Calculated properties

substitutional As at a Si dangling-bond site back-bonded to three N atoms near the SiO<sub>2</sub>/Si<sub>3</sub>N<sub>4</sub> interface, 2.0 Å into the amorphous Si3N4 from interface 1 | r2SCAN (remark: one site in one model; one charge is only metastable; the glass itself may hold the carrier; the same calculation in HSE06 missed its lab check) | trap energy E<sub>T</sub> − E<sub>V</sub> for the 0/-1 transition, with respect to the a-Si<sub>3</sub>N<sub>4</sub> valence band: 3.76 eV